Formula & Symmetry & Case & Method & Remark & Surface energy σ [J m⁻²] \\
\hline
Ta4VMo & P4/mmm & (101) surface, 12.1 Å film & r2SCAN+SOC & doubtful: it includes the strain energy of another functional's geometry & 3.06 \\
MgNi4As2 & P42/mnm & (001) surface, 7.3 Å film & DFT-HSE06 & doubtful: it includes the strain energy of another functional's geometry & 1.49 \\
BaIr2Sn2 & P4/nmm & (100) surface, 9.1 Å film & DFT-HSE06 & doubtful: it includes the strain energy of another functional's geometry & 0.92 \\
Au$_{2}$Ag$_{7}$ & P$\bar{6}$2m & (10$\bar{1}$0) facet, 20.6 Å slab & DFT-HSE06 & doubtful: it includes the strain energy of another functional's geometry & 0.76 \\
CoNi5 & P2/m & (001) surface, 6.0 Å film & PBEsol+SOC & - & 2.23 \\
NiAuIn$_{2}$ & P$\bar{3}$m1 & (10$\bar{1}$0) facet, 7.2 Å slab & PET-OMat-S (machine-learned potential) & - & 0.62 \\
TaRuCu$_{2}$ & I4/mmm & (100) facet, 9.1 Å slab & DFT-PBEsol & - & 2.73 \\
Cu3Au-type TiIr$_{3}$ & - & (311) facet, 6.9 Å slab & r2SCAN+SOC & doubtful: it includes the strain energy of another functional's geometry & 3.28 \\
dicobalt nitride (Co$_{2}$N) & Pnnm & (100) facet, 6.3 Å slab & DFT-HSE06 & doubtful: it includes the strain energy of another functional's geometry & 2.06 \\
Ba$_{2}$N$_{2}$F & C2/c & (010) facet, 4.1 Å slab & DFT-r2SCAN & - & 0.66 \\
Sn2Te5 & C2/m & (010) surface, 8.6 Å film & DFT-r2SCAN & - & 0.30 \\
MgLaNO & Pca2$_{1}$ & (100) facet, 14.2 Å slab & DFT-PBEsol & - & 0.82 \\
KAuSe & Cmcm & (100) facet, 9.7 Å slab & PET-OMAD-S (machine-learned potential) & - & 0.16 \\
Ca$_{2}$MgO$_{3}$ & Immm & (010) facet, 11.6 Å slab & DFT-HSE06 & - & 0.68 \\
Sc$_{4}$FeRh$_{3}$ & I4/mmm & (100) facet, 4.5 Å slab & DFT-r2SCAN & doubtful & 1.59 \\
Ti2Te & I4/mmm & (001) surface, 13.1 Å film & DFT-PBEsol & - & 2.44 \\